Simulation summary

formula; case; method; remark; ΔE_diss(0 K) [eV]
gas-phase dissociation Co(CO)(NO)(NCMe) → Co(CO)(NO) + MeCN; NCMe: acetonitrile; PBE0-D3(BJ)//ωB97X-D3(BJ); not checked against measurements; 1.15
gas-phase dissociation SnMe(NH2)2 → SnMe(NH2) + NH2; -; r2SCAN-D4//ωB97X-D3(BJ); not checked against measurements; 1.63
gas-phase dissociation α-terpinene → C9H13 (SMILES C[CH]C1=CC=C(C)CC1) + CH3; parent molecule: 1-isopropyl-4-methyl-1,3-cyclohexadiene; r2SCAN-D4//ωB97X-D3(BJ); not checked against measurements; 2.35
reaction TiCl3(OSiH3)(g) → TiCl3(g) + SiH3O(g); -; CCSD(T)//ωB97X-D3(BJ); "not checked against measurements; some of this molecule's thresholds have a large triples correction"; 4.98
unimolecular decomposition of ZrCl2(OH)2(g) to ZrCl(OH)2(g) and Cl(g); -; PBE0-D3(BJ)//ωB97X-D3(BJ); not checked against measurements; 5.01
unimolecular decomposition of MnI(CO)4(g) to Mn(CO)4(g) and I(g); -; ωB97M-V//ωB97X-D3(BJ); "not checked against measurements; a ground state's spin is unsure"; 2.87
gas-phase dissociation MgCl(NEt2) → MgCl + NEt2; -; ωB97M-V//ωB97X-D3(BJ); not checked against measurements; 3.05
gas-phase dissociation CF3C≡CF → C3F3 + F; parent molecule: tetrafluoropropyne; B2GP-PLYP-D3(BJ)//ωB97X-D3(BJ); not checked against measurements; 4.96
the gas-phase dissociation SeO → Se + O; -; ωB97M-V//ωB97X-D3(BJ); not checked against measurements; 4.28
gas-phase dissociation GaMe2(SiCl3) → GaMe(SiCl3) + CH3; -; B2GP-PLYP-D3(BJ)//ωB97X-D3(BJ); not checked against measurements; 3.11
the gas-phase dissociation BMe(NMe2)2 → B(NMe2)2 + CH3; -; r2SCAN-D4//ωB97X-D3(BJ); not checked against measurements; 3.91
unimolecular decomposition of TaO(NH2)3(g) to Ta(NH2)3(g) and O(g); -; CCSD(T)//ωB97X-D3(BJ); not checked against measurements; 8.38
unimolecular decomposition of CF3OCH3(g) to CH3OCF2(g) and F(g); parent molecule: methyl trifluoromethyl ether; r2SCAN-D4//ωB97X-D3(BJ); not checked against measurements; 5.31
gas-phase dissociation BH2(OtBu) → BH2 + OtBu; -; CCSD(T)//ωB97X-D3(BJ); not checked against measurements; 6.06
gas-phase dissociation SbH2Me → SbHMe + H; -; B2GP-PLYP-D3(BJ)//ωB97X-D3(BJ); not checked against measurements; 2.71
the gas-phase dissociation SiMe(NH2)3 → SiMe(NH2)2 + NH2; -; r2SCAN-D4//ωB97X-D3(BJ); not checked against measurements; 4.46
gas-phase dissociation SiH2(iBu) → SiH(iBu) + H; -; ωB97M-V//ωB97X-D3(BJ); not checked against measurements; 2.74
the gas-phase dissociation AlPhCl2 → AlCl2 + Ph; -; r2SCAN-D4//ωB97X-D3(BJ); not checked against measurements; 3.72
gas-phase dissociation SbPhCl2 → SbCl2 + Ph; -; r2SCAN-D4//ωB97X-D3(BJ); not checked against measurements; 2.68
the gas-phase dissociation Ir(allyl)(CO) → Ir(allyl) + CO; -; r2SCAN-D4//ωB97X-D3(BJ); not checked against measurements; 2.94
gas-phase dissociation SiF2(NEt2) → SiF2 + NEt2; -; B2GP-PLYP-D3(BJ)//ωB97X-D3(BJ); not checked against measurements; 2.08
gas-phase dissociation SnMe2(SiH3) → SnMe(SiH3) + CH3; -; B2GP-PLYP-D3(BJ)//ωB97X-D3(BJ); not checked against measurements; 1.73
gas-phase dissociation RhCp(C4H6) → Rh(C4H6) + Cp; ligand: butadiene; B2GP-PLYP-D3(BJ)//ωB97X-D3(BJ); not checked against measurements; 4.82
the gas-phase dissociation MoSCl2 → MoCl2 + S; -; r2SCAN-D4//ωB97X-D3(BJ); not checked against measurements; 4.78
gas-phase dissociation AlMe2(NHMe) → AlMe2 + NHMe; -; ωB97M-V//ωB97X-D3(BJ); not checked against measurements; 4.42
gas-phase dissociation ZrCp(OH)3 → Zr(OH)3 + Cp; -; r2SCAN-D4//ωB97X-D3(BJ); not checked against measurements; 3.78
the gas-phase dissociation AlMe(NEtMe) → AlMe + NEtMe; -; B2GP-PLYP-D3(BJ)//ωB97X-D3(BJ); not checked against measurements; 2.41
gas-phase dissociation iPrNH2 → CH3CH(CH2)NH2 + H; parent molecule: isopropylamine; B2GP-PLYP-D3(BJ)//ωB97X-D3(BJ); not checked against measurements; 4.24
the gas-phase dissociation SiH(SH) → SiH + SH; -; ωB97M-V//ωB97X-D3(BJ); not checked against measurements; 3.87
reaction Ga(O2CH)3(g) → Ga(O2CH)2(g) + O2CH(g); -; B2GP-PLYP-D3(BJ)//ωB97X-D3(BJ); not checked against measurements; 4.79
unimolecular decomposition of MoI5(g) to MoI4(g) and I(g); -; CCSD(T)//ωB97X-D3(BJ); "not checked against measurements; some of this molecule's thresholds have a large triples correction"; 0.64
gas-phase dissociation Sn(iPr)(NMe2) → Sn(NMe2) + iPr; -; PBE0-D3(BJ)//ωB97X-D3(BJ); not checked against measurements; 1.95